{"formula": "3C-silicon carbide", "sg": "F-43m", "case": "Au dopant on a Si site, 3C polytype, charge -1, spin 1, about C3v symmetry, nucleus: Si with 4 C at 1.85 to 1.90 Å, 3.09 Å from the atom with the most spin, mean of 6 alike", "xc": "PBEsol on HSE06 geometries", "remark": "the ground state is unsure; the isotropic part lacks core polarization", "isotropic ²⁹Si hyperfine coupling a [MHz]": 3.05, "axial ²⁹Si hyperfine coupling b (A∥ = a + 2b) [MHz]": -0.29}